Calculated properties

rev-vdW-DF2 gives 1,3-dimethylimidazol-2-ylidene adsorbed on TiN(111), with a full layer of O in the places of the next N, and H on one O in three (coverage 1.08 per nm², intact) (remark: the search probably missed a loosely bound state; an idealized termination; at best metastable, as a reacted form is lower in r2SCAN+rVV10; a bond of the surface opens) a length of the shortest adsorbate-to-surface C-O bond of 1.28 Å. vdW-DF2 predicts that aniline adsorbed on Ir(111), with a quarter layer of O in fcc hollows (2×2) (coverage 0.98 per nm², intact) (remark: a bond of the surface opens) has a length of the shortest adsorbate-to-surface C-O bond of 1.42 Å.